Simulation summary

Task: estimate the r²SCAN+rVV10 result for the (112̄8) SrCaAu₂As₂ surface (P6̄m2, no. 187).
Answer: valence band maximum below the vacuum level 3.80 eV

Q: What does r2SCAN give for Cr₈Ga₄CN₃ (P6₃/mmc, no. 194)?
A: The mean atomic volume is 11.7 A^3/atom.

Task: estimate the r2SCAN result for ZnGaAlO4 (Imma).
Answer: mean atomic volume 9.9 A^3/atom

Task: estimate the r²SCAN+D4 result for the (0001) CdC₂Br₂ surface (P3̄m1, no. 164).
Answer: specific surface energy 0.08 J/m2

Q: What does r2SCAN give for MnCo₂CuInSi (P4mm, no. 99)?
A: The calculated bandgap is 0.00 eV.

Task: estimate the r²SCAN+U+rVV10 result for FeReF7 (P-1).
Answer: maximum local magnetic moment 4.08 μ_B, magnetization 0.00 T and magnetic energy difference ΔE = E_other − EFM (lowest-energy other order) -120 meV per magnetic atom

Task: estimate the PBEsol result for YTiGe (Pnma, no. 62).
Answer: crystallographic density Dx 5.71 g/cc, energy relative to competing phases 70 meV/atom and N(EF) 1.07 per eV per atom

Q: What does r²SCAN+U give for HoCdMnScO₆ (F4̄3m, no. 216)?
A: The mean atomic volume is 11.3 A^3/atom.